Simulation summary

With DFT-r2SCAN, we obtain for a neutral Ti-on-Zn antisite in Ti6ZnAs2 (P31m) (54-atom cell, from the pure elements) an E_form of 1.2 eV.
Calculations on the (10-10) surface of trigonal HfY2N3 (P-3m1) (8.6 Å thick layer) with DFT-HSE06 yield a theoretical bandgap of 0.0 eV.
Calculations on tetragonal Al6Ni2RhPt3 (I4mm) with DFT-r2SCAN yield a bulk modulus K of 181 GPa.
Calculations on the neutral point defect Ru_B in cubic Ru3TaB (Pm-3m) (40-atom supercell, elemental reference states) with PET-OMat-S (machine-learned potential) yield an E_form of 6.7 eV.
Calculations on the point defect Ag_Sn (site 1 of 2) in rhombohedral tin(IV) sulfide (SnS2) (R-3m) (1 in every 12 substituted) with DFT-r2SCAN (remark: doubtful: it includes the strain energy of another functional's geometry) yield a substitutional energy of 2.9 eV.
With DFT-PBEsol, we obtain for the (10-10) surface of FrRb2Br3 (P-3m1) (12.8 Å film) a surface energy per unit area of 0.3 J/m2.
Calculations on the (10-10) surface of hexagonal Al2Ir (P-62m) (6.1 Å thick layer) with DFT-r2SCAN yield an avg. NN distance rNN of 2.499 Å, a slab thickness between the outermost nuclei of 4.548 Å and a minimum interatomic distance of 2.438 Å.
With DFT-PBEsol, we obtain for the (110) surface of Ca3ZrPd4 (P4/mmm) (4.8 Å film) a surface energy per unit area of 0.9 J/m2.
With OFR2, we obtain for the (1 1 0) surface of monoclinic Au2Pd8Te (C2/m) (11.6 Å thick layer) a density of states within about 0.2 eV of the Fermi energy of 0.904 states/eV per atom.
With DFT-r2SCAN, we obtain for Bi8S9O3 (P1) an orientationally averaged effective hole mass (harmonic average) of 0.846 m₀.
With DFT-r2SCAN, we obtain for the (11-20) surface of trigonal Al2Ga2NP3 (P3m1) (9.2 Å thick layer) a theoretical bandgap of 2.0 eV.
With HSE12s, we obtain for the (11-20) surface of trigonal PdCo2La6 (P-31m) (10.4 Å thick layer) a theoretical bandgap of 0.0 eV.
Calculations on tetragonal Ga3InCu8Ti2Sc2 (I4/mmm) with DFT-PBEsol yield a ΔEf of -0.1 eV/atom.
With DFT-r2SCAN, we obtain for the neutral point defect Vac_V (6-fold site) in hexagonal V3C2Si (P63/mmc) (supercell of 48 atoms) a density of states within about 0.4 eV of the Fermi energy of 0.614 states/eV per atom.
Calculations on a (100) film of CaIrP (about 8 Å thick (on the ordered crystal's own axes), with La for the outermost Ca) with DFT-HSE06 yield a density of states within about 0.2 eV of the Fermi energy of 0.431 states/eV per atom.
Calculations on the (10-10) surface of rhombohedral RuPdF6 (R-3) (7.2 Å thick layer) with DFT-HSE06 (remark: doubtful) yield an electron affinity χ of 5.9 eV.
With DFT-HSE06, we obtain for monoclinic HgCaO2 (C2/m) a bulk modulus K of 73 GPa.
With DFT-r2SCAN, we obtain for a neutral Rh vacancy (site 2 of 2) in Rh2PtAl (I-4m2) (32-atom cell) a mean outward displacement of first-shell atoms from the defect site of -0.021 Å and a displacement d_max of the most displaced host atom of 0.061 Å.
Calculations on the neutral point defect In_P (site 6 of 8) in monoclinic Al2Ga5InP8 (Pm) (32-atom supercell, elemental reference states) with DFT-HSE06 (remark: doubtful: it includes the strain energy of another functional's geometry) yield an E_form of 4.1 eV.
Calculations on Bi4TeSe5 (Cm) with GFN1-xTB (tight binding) yield a bulk modulus K of 48 GPa.
Calculations on the (0 1 0) surface of monoclinic IrCs3F6 (C2/m) (6.4 Å thick layer) with DFT-HSE06 yield an avg. NN distance rNN of 2.270 Å, a slab thickness between the outermost nuclei of 5.054 Å and a minimum interatomic distance of 1.995 Å.
With PET-OMat-S (machine-learned potential), we obtain for the point defect Bi_Sn in trigonal SnSrGe (P3m1) (1 in every 9 substituted) a substitutional energy of 0.5 eV.
Calculations on 2H-tantalum diselenide with rMS-RPBEl yield a density of states within about 0.4 eV of the Fermi energy of 0.632 states/eV per atom.
With DFT-PBEsol, we obtain for the (001) surface of VGe (P213) (9.6 Å film) a workfunction of 4.2 eV.
Calculations on tetragonal FeMoV2 (P4/mmm) with r²SCAN+rVV10 yield a density of states within about 0.4 eV of the Fermi energy of 0.698 states/eV per atom.
With DFT-PBEsol, we obtain for a neutral Sc vacancy (next to 10 Al, 2 Sc and 2 Zn) in Sc2ZnAl3 (Pmm2) (36-atom cell) a density of states within about 0.4 eV of the Fermi energy of 0.533 states/eV per atom.
With DFT-HSE06, we obtain for the (110) surface of Hf3ZrC4 (P4/mmm) (6.9 Å film) a workfunction of 3.8 eV.
Calculations on a neutral F interstitial in Ba2F2BrI (P4mm) (24-atom cell, from the pure elements) with MS1 (remark: doubtful: it includes the strain energy of another functional's geometry) yield an E_form of -1.0 eV.
With DFT-PBEsol, we obtain for the (10-10) surface of hexagonal Al6FeGe2 (P-62m) (5.8 Å thick layer) a surface energy per unit area of 0.9 J/m2.
With PET-OMAD-S (machine-learned potential), we obtain for HfSc3Ge4Sb4 (I4mm) a bulk modulus K of 84 GPa.
With DFT-r2SCAN, we obtain for the point defect Sb_Te in rhombohedral Sc2GeTe (R3m) (1 in every 7 substituted) a density of states within about 0.4 eV of the Fermi energy of 0.293 states/eV per atom.
Calculations on the (1 0 0) surface of orthorhombic Zr3CP (Cmcm) (3.4 Å thick layer) with vdW-DF3-opt2 yield a density of states within about 0.2 eV of the Fermi energy of 1.099 states/eV per atom.